[PET-OMat-S+D3(BJ) (machine-learned potential)] Sr3SSe2 [P-3m1]: softest optical mode frequency at q = 0 (negative if unstable) = 80.54 1/cm
[PBEsol] Sc2Hf2N3 [C2/m]: softest optical mode frequency at q = 0 (negative if unstable) = 137.9 1/cm
[PBEsol] Hf4RuZn3 [P4/mmm, #123]: softest optical mode frequency at q = 0 (negative if unstable) = 56.34 1/cm
[PET-MAD-S 1.6 (machine-learned potential)] Pb2CGe [R3m]: softest optical mode frequency at q = 0 (negative if unstable) = 41.42 1/cm
[MACE-MPA-0 (machine-learned potential)] Fe4RhZr5 [P4/mmm, #123]: softest optical mode frequency at q = 0 (negative if unstable) = 39.43 1/cm
[PBEsol] CoPt2Rh [R-3m, #166]: softest optical mode frequency at q = 0 (negative if unstable) = 66.68 1/cm
[PBEsol] EuHg3 [P63/mmc, #194] (remark: not the ground state): softest optical mode frequency at q = 0 (negative if unstable) = 18.60 1/cm
[PBEsol] AuIn2NiPd [P3m1, #156]: softest optical mode frequency at q = 0 (negative if unstable) = 47.76 1/cm
[EAM (force field)] Al2AuTi3 [Cmmm, #65]: softest optical mode frequency at q = 0 (negative if unstable) = 97.87 1/cm
[SevenNet-0 (machine-learned potential)] FInO3Se [P21/m, #11]: softest optical mode frequency at q = 0 (negative if unstable) = 47.18 1/cm
[r2SCAN] NbNiO4 [I41md, #109]: softest optical mode frequency at q = 0 (negative if unstable) = 90.04 1/cm
[PET-MAD-S 1.6 (machine-learned potential)] CsSnSb [C2/m]: softest optical mode frequency at q = 0 (negative if unstable) = 35.80 1/cm
[MACE-MPA-0 (machine-learned potential)] AgGe2Sr2 [C2/m, #12]: softest optical mode frequency at q = 0 (negative if unstable) = 34.57 1/cm
[PET-MAD-S 1.6+D3(BJ) (machine-learned potential)] ClI2Rh [C2/m, #12]: softest optical mode frequency at q = 0 (negative if unstable) = 56.56 1/cm
[MACE-MPA-0 (machine-learned potential)] FeSi2Ti2 [P4/mbm, #127]: softest optical mode frequency at q = 0 (negative if unstable) = 72.29 1/cm
[PET-OMat-S (machine-learned potential)] Pt5WZn4 [P4/mmm, #123]: softest optical mode frequency at q = 0 (negative if unstable) = 34.48 1/cm